First-principles data

Compound, System, Theory, Remark, Result
gaseous SeF5, name: selenium pentafluoride, binary-encounter-Bethe (BEB) theory on G0W0 levels//ωB97X-D3(BJ), not checked against measurements, total electron impact ionisation cross-section at 15 eV 0.0592 Å²; total electron impact ionisation cross-section at 20 eV 0.973 Å²; total electron impact ionisation cross-section at 30 eV 3.65 Å²; total electron impact ionisation cross-section at 50 eV 6.73 Å²; total electron impact ionisation cross-section at 70 eV 8.11 Å²; total electron impact ionisation cross-section at 100 eV 8.79 Å²
a-Ga₂O₃, "Ga atom (bonded to 5 O; 1.99 Å from the defect) at an O vacancy (charge +2; the missing O was bonded to 3 Ga; nearest metals Ga at 1.4 Å, Ga at 2.0 Å, Ga at 2.3 Å, Ga at 2.7 Å and Ga at 3.3 Å)", LAK on r2SCAN geometries, such values missed their lab check; a learned potential made the glass, ⁷¹Ga QCC (C_Q) -16.4 MHz